{"compound": "ZrCu3", "space_group": "P63/mmc", "system": "(0001) surface, 4.2 Å film", "method": "WC", "remark": "doubtful", "electronic density of states near the Fermi level (within about 0.2 eV) [states/eV per atom]": 0.937}